[r²SCAN+rVV10 on rev-vdW-DF2 geometries] bare RuO2(110) surface, ordered monolayer of the phosphonic acid C6H7O3P (R-PO(OH)2 → RPO3H* + H*, R = phenyl, H* on a surface anion), 5.1 molecules per nm², 2 per cell (remark: not checked against measurements; r2SCAN+rVV10's magnetism here may be an artefact): work function of the uncoated surface = 5.61 eV
[r²SCAN with semicore states] a-In-Zn-O (cation ratio In:Zn = 5:1), In atom (bonded to 6 O at 2.04 to 2.36 Å), defect-free, quenched sample 3 (remark: such values missed their lab check, which had only other elements; a learned potential made the glass): quadrupole coupling C_Q of ¹¹⁵In = -196 MHz
[optB88-vdW//rev-vdW-DF2] the reaction Ir(CH2CHCH2)(CO)3* → Ir(CH2CHCH)(CO)3* + H* on Ir(111) (remark: this method puts whole depositions too far uphill; a bond is so stretched that an adsorbate may be little more than its pieces; a ligand is bound by another atom than usual): reaction energy (each species adsorbed separately) = 0.04 eV
[DFT-r2SCAN] N diffusion in bulk hcp Ti (remark: this method missed its lab check): energy of the substitutional N above the most stable state of N there = 2.90 eV, energy of the interstitial N above the most stable state of N there = 0.00 eV
[DFT-r2SCAN] 2H-WSe2, P_Se–N_Se pair, 2H polytype, at the measured lattice, charge 0, C1 symmetry, local vibrational mode: the 5th highest of 7: share of the mode's kinetic energy (on the defect's P) = 0.88, share of the mode's kinetic energy (on a W 2.41 Å from the defect's P) = 0.08, share of the mode's kinetic energy (on a W 2.40 Å from the defect's P) = 0.03, angle of the motion from the c axis (for the defect's P) = 83 degrees
[r²SCAN+rVV10] amorphous Y2Si2O7, reaction Si-O + HF → Si-F + H-O of one molecule with one Si-O bond, at one 1.65 Å bond picked for a low product, with the attacked Si bonded to 4 O, and the leaving O to 1 Si and 2 Y at angles of 92° and 122° to the bond (remark: a learned potential made the glass; other bonds change too; the molecule falls apart with no barrier): zero-point correction to the reaction energy (from the free gas and the empty glass) = 0.11 eV
[r²SCAN on HSE06 geometries] HfZrO4 (Pc), Sc on Hf's site, polar orthorhombic phase, Hf and Zr in alternate (001) planes, charge +1, spin 1, about C1 symmetry, nucleus: O with 2 Zr at 2.03 to 2.26 Å and 1 Hf at 2.12 Å, 2.57 Å from the atom with the most spin (remark: a lower, rearranged state exists): quadrupole coupling eQVzz/h of ¹⁷O = 2.01 MHz, net spin on the atom (in its Voronoi cell) = 0.118 electrons
[DFT-HSE06] cubic Sc2O3 (Ia-3), W_i (remark: a lower state may be missing; a charge may not be stable; this method missed its lab check on levels): zero phonon line (hole capture at charge +2) = 3.07 eV, relaxation energy (hole capture at charge +2) = 0.84 eV, mean phonon energy (hole capture at charge +2) = 73 meV, lower bound on the Huang Rhys factor (hole capture at charge +2) = 11.6, classical barrier to nonradiative capture (hole capture at charge +2) = 1.47 eV, emission peak if radiative (hole capture at charge +2) = 2.23 eV
[RPBE on rescaled rev-vdW-DF2 geometries] N-terminated ε-TaN(10-11) surface with one N atom 0.8 Å below it replaced by Hf, Hf relaxes off the site (remark: the same calculation in rev-vdW-DF2 missed its lab check on pure metals): substitution energy (Hf taken from solid Hf, N returned to gaseous NH3 minus 3/2 H2) = 1.70 eV
[rev-vdW-DF2] reaction CH2C(CH2)NC* → CH2CCH2* + CN* on Ni-terminated δ-Ni2Si(100) (axes b < a < c) precovered with 7.6 Si per nm², 1.05 nm² cell (remark: the barrier may be too high, as the path starts above the reactants' lowest state): N-C distance in the transition state (breaking bond) = 1.98 Å, magnitude of the transition state's imaginary frequency (rigid slab) = 358 cm-1, net Bader charge on the adsorbate in the transition state = -1.90 e, zero-point correction to the forward barrier = -0.10 eV
[PBEsol on rescaled r²SCAN geometries (VASP)] cubic C (Fd-3m), Ga_C at the ISF on the (111) plane, charge 0, with its carrier, as in a heavily doped crystal (remark: not checked against measurements): segregation energy (on the site nearest the fault plane, negative if bound) = -0.636 eV
[LAK on r²SCAN geometries] amorphous oxide with a metal composition of In:Ga:Zn = 4:1:1, O atom (bonded to 1 In and 2 Zn; 2.51 Å from the defect) at interstitial H (charge -1; as H on metal; nearest metals Ga at 1.6 Å, Zn at 1.8 Å, In at 2.5 Å, Zn at 2.7 Å and Ga at 3.1 Å) (remark: such values missed their lab check; a learned potential made the glass; usually not the lowest form at this charge; includes a lasting rearrangement of the glass): quadrupole coupling C_Q of ¹⁷O = 4.48 MHz